Simulation summary

orthorhombic Cd2MgS2Se (Imm2); GLLB-SC; hole mass (harmonic mean over directions): 0.494 m_e